According to r²SCAN, KTaO3 in Pm-3m (cubic perovskite structure, in shear on (001) along [110], other stresses relaxed) has a minimum phonon frequency over q-points commensurate with a small supercell at a shear strain of 3.5% (excluding acoustic modes at Γ, imaginary given as negative) of 0.66 THz.
At the r²SCAN level, Ru in Fm-3m (in biaxial tension in (100), equal strains in the plane, free along its normal) (remark: run without spin, though a magnetic state lies lower at the highest stress; past the first instability in r2SCAN) shows a minimum phonon frequency over q-points commensurate with a small supercell at a biaxial strain of 6% (excluding acoustic modes at Γ, imaginary given as negative) of -1.51 THz and a minimum phonon frequency over q-points commensurate with a small supercell at a biaxial strain of 10% (excluding acoustic modes at Γ, imaginary given as negative) of -4.35 THz.
According to r²SCAN, cubic PtAl$_2$ (platinum dialuminide) in Fm$\bar{3}$m, No. 225 (fluorite-type structure, under a constant hydrostatic pressure of 8 GPa, in tension along [111], other stresses relaxed, stress and strain counted from the hydrostatic state) has a min. phonon freq. (7.5% tensile strain, small-supercell q-points, excl. Γ acoustic modes, imaginary if < 0) of 1.33 THz.
At the r²SCAN level, cubic BP (boron phosphide) in F$\bar{4}$3m, No. 216 (in shear on (111) along [1-10], other stresses relaxed) shows a minimum phonon frequency over q-points commensurate with a small supercell at a shear strain of 28% (excluding acoustic modes at Γ, imaginary given as negative) of 6.61 THz.